| Formula | Case | Method | Remark | log10 of the rate constant (s⁻¹) for reaction from the adsorbed state at 100 °C | log10 of the rate constant (s⁻¹) for reaction from the adsorbed state at 200 °C | log10 of the rate constant (s⁻¹) for reaction from the adsorbed state at 300 °C | log10 of the rate constant (s⁻¹) for reaction from the adsorbed state at 400 °C |
|---|---|---|---|---|---|---|---|
| (101) surface of α-cristobalite SiO2 with 4.9 Q³ silanols per nm² | reaction O-AlMe2* + tBuOH → O-AlMe(OtBu)* + CH4 (co-reactant's ligand exchange; following O-H* + AlMe3 → O-AlMe2* + CH4; the grafted Al is bonded to one O and one OH of the surface), 1.63 nm² cell | transition-state theory on HSE06-D3(BJ)//r2SCAN+rVV10 | r2SCAN+rVV10 missed its lab check on barriers | 2.1 | 4.3 | 5.7 | 6.8 |